Ni$_4$CuAl$_3$ [P4/mmm] / r2SCAN meta-GGA / electric field gradient (EFG) V$_{zz}$ at copper nuclei 0.77 ×10²¹ V/m² / Cu quadrupolar asymmetry parameter η$_Q$ 0.00 / unsigned quadrupole coupling constant (QCC) of Cu 4.10 MHz / highest Cu NQR frequency 2.05 MHz
Ti2NbAl5 [I4/mmm] / r2SCAN meta-GGA / closest Ti–Al contact distance 2.75 angstrom / closest Nb–Al contact distance 2.78 angstrom
CaLaAgSe3 [Cmcm] / r2SCAN+rVV10 / electron mass parallel to the a-axis 0.55 mₑ / effective electron mass in the c direction 1.5 mₑ / effective electron mass in the b direction 2.1 mₑ
Ba$_4$CaTe$_5$ [R$\bar{3}$m] / r2SCAN+rVV10 shifted to the HSE06 gap / theoretical absorption edge offset above E$_g$ 0.55 eV / direct absorption onset at α = 10 μm⁻¹ 2.89 eV / direct-transition absorption coefficient α(589 nm) 0.00 per μm / photovoltaic efficiency limit of a 0.5 μm film from direct optical transitions 6.0 %